A neutral vacancy on the aluminum sublattice (V(Al)) in gallium aluminum arsenide Ga₂AlAs₃ in Cm, No. 8 (periodic cell with 30 atoms) was studied in PBE, where its net spin magnetic moment per cell equals 1.02 μ_B and its highest spin moment of any atom equals 0.103 μ_B.

A chlorine substitutional on oxygen (Cl(O)) (next to 4 Ni) in gold nickel oxide AuNiO₂ in P4̄m2, No. 115 (doped with 25% chlorine) was studied in PBEsol, where its density of states N(E) averaged over approximately EF ± 0.4 eV equals 0.648 states/eV per atom, its spin polarization around the Fermi energy equals -4.43 %, its net spin magnetic moment per cell equals 1.3 μ_B and its highest spin moment of any atom equals 0.558 μ_B.

An indium substitutional on germanium (In(Ge)) in GeSi₄ in Imma, No. 74 (1 in every 6 substituted) was studied in GFN1-xTB (tight binding), where its calculated largest energy gap near the Fermi level equals 0.224 eV and its calculated energy separation between the highest filled and lowest empty states equals 0.000 eV. In experiments on Si0.8Ge0.2 (alloy, amorphous), the optical gap is 1.62 eV (film, hydrogenated (a-Si1-xGex:H), glow discharge).

cubic Rb₂S was studied in r²SCAN, where its formation enthalpy equals -1.22 eV/atom. Experiment gives it a formation enthalpy of -88 kcal/mol.

Within HSE06@PBE, SnGeSi₄ (010) in Imm2, No. 44 (8.0-Å-thick slab passivated with hydrogen) is found to have an E_vac − E_VBM of 4.81 eV.

The (010) surface of TaNb3Ru4 in Cmmm (5.9 Å film) was studied in r²SCAN, where its work function φ equals 4.47 eV.

Within revPBE, a neutral tin interstitial (Snᵢ) in tin germanide SnGe₃ in P6₃mc, No. 186 (tin-rich, 32 atoms/cell) (remark: doubtful: it includes the strain energy of another functional's geometry) is found to have a formation energy E_f of 2.95 eV.

Within PBE, a (001)-oriented slab of Ru (≈10-Å-thick layer) is found to have a length of lattice vector a of 2.693 Å, a mean nearest-neighbour (NN) spacing of 2.634 Å and a thickness excluding van der Waals radii of 7.447 Å.